Simulation summary

| Formula | Symmetry | Theory | Remark | Result |
|---|---|---|---|---|
| Ti3AuN | Pm-3m | r2SCAN meta-GGA | - | ΔEf -1.14 eV/atom |
| FeCo5Ga2 | I4/mmm | r2SCAN meta-GGA | 76% if the elements aren't told apart | surface area fraction of the dominant form on the equilibrium crystal shape 41 % |